TaMoC2 (P-3m1) | PET-OMAD-S (machine-learned potential) | lowest zone-center optical phonon frequency (negative if imaginary) 145.9 1/cm
luberoite (Pt5Se4) | r2SCAN | near-Fermi-level density of states (DOS, window half-width ≈ 0.4 eV) 0.308 states/eV per atom
strontium lanthanum gallate (I4mm), (110) plane strained biaxially by +0.75% | PET-OMat-S+D3(BJ) (machine-learned potential) | average volume per atom 13.5 Å³/atom
Zr3O (P6322), +1.5% biaxial strain in the (10-10) plane | PBE (remark: doubtful: the average over energy may be far from the value at the Fermi level itself, and can even change the other way) | near-Fermi-level density of states (DOS, window half-width ≈ 0.2 eV) 0.730 states/eV per atom
ordered TiSi0.5Ge0.5 (C2/m) | PBEsol | average volume per atom 14.9 Å³/atom
Fe2Pt2PdNi (Cm), +2.4% uniaxial strain along [100] | PBE | net spin moment 1.27 μ_B/atom
ordered CuIn0.5Ga0.5O2 (P-3m1) | r2SCAN | calculated lowest direct bandgap 1.500 eV
LaYTe6 (Amm2) | PBE+D3(BJ) (remark: doubtful) | near-Fermi-level density of states (DOS, window half-width ≈ 0.2 eV) 0.250 states/eV per atom
NbFe6Pb6 (P6/mmm) | PBEsol | heat of formation 0.40 eV per atom
GaB4P5 (Cm) | LAK | calculated lowest direct bandgap 1.097 eV
AuLiTe4 (P2/c) | r2SCAN | harmonic mean of the directional hole effective masses 0.418 mₑ
bismuth sulfobromide, free-standing 2D crystal, +1.5% equibiaxial in-plane strain | PBE | IP 6.75 eV